Computed values

At the r2SCAN level, Sc3InAlN5 (010) (space group Cm, monoclinic) (thickness t = 6.7 Å) shows an electron affinity of 2.14 eV.
At the HSE06 level, BeZnSnGeP4 (100) (space group I-4, tetragonal) (thickness t = 13.5 Å) shows an electron affinity of 4.71 eV.
At the PBEsol+D3(BJ) level, Ga2NAs (11-20) (space group P3m1, trigonal) (thickness t = 3.6 Å) shows an electron affinity of 3.19 eV.
According to PBE, CuPt-ordered GaAs0.5Sb0.5 (11-20) (thickness t = 6.4 Å) has an electron affinity of 4.61 eV.